Simulation summary

HSE06 gives a neutral missing Te atom (VTe) (site 2 of 4) in monoclinic RbSc5Te8 (space group C2/m) (periodic cell with 28 atoms) (remark: doubtful: the moment doesn't fit the electron count, so bands are partly filled on this k-mesh) a calculated width of the largest electronic gap close to E_F of 0.971 eV, a calculated energy gap between occupied and unoccupied states of 0.000 eV, a total magnetization of the cell of 1 μB and a maximum site-projected spin moment of 0.128 μB.